Within r²SCAN, Th₂TaOs₅B₂O₂ [I4/mmm] is found to have an atomic volume of 15.2 Å³ per atom.